Calculated properties

Task: estimate the optB88-vdW//r2SCAN+rVV10 result for the reaction OH* + EtOH → OEt* + H2O (EtOH = ethanol) on amorphous SiO2 film surface with an areal OH density of 4.1/nm² (1.45 nm² supercell) (remark: r2SCAN+rVV10 missed its lab check on barriers; a higher saddle may lie on the way; one patch of a glass that a learned potential made; the saddle covers only part of the step; the slab has a lower form).
Answer: transition-state energy relative to the adsorbed state 1.42 eV and energy of the transition state with respect to the separated reactants 0.32 eV

Q: What does HSE06-D3(BJ)//r2SCAN+rVV10 give for the etch step (*Si)2Si(OH)2 + HF(g) → (*Si)SiF(OH)2 + *SiH (HF breaking the Si-Si back bond; once the site has reacted with 1 H2O) on Si(100)-(2×1):H with one H on each dimer atom (1.18 nm² surface cell) (remark: r2SCAN+rVV10 missed its lab check on barriers)?
A: The intrinsic barrier from the adsorbed state is 1.65 eV, the ETS − E_separated reactants is 1.26 eV and the reverse barrier is 2.34 eV.